At the HSE06 on r2SCAN+rVV10 geometries level, Al₀.₇₅Sc₀.₂₅N in the flat-layer P6_3/mmc-type hexagonal structure (planarity imposed), cation sites 6.25% occupied by Zr and 2.08% vacant for charge neutrality (in-plane cell vectors of the wurtzite phase's (0001) plane scaled by 0% biaxial strain, one special quasi-random Al₃₂Sc₁₂Zr₃N₄₈ cell) (remark: not checked against measurements) shows a valence band maximum relative to that of the wurtzite film, aligned at the anions of 0.66 eV and a ΔEc (conduction-band edge minus that of the wurtzite film, anion-referenced) of -0.28 eV.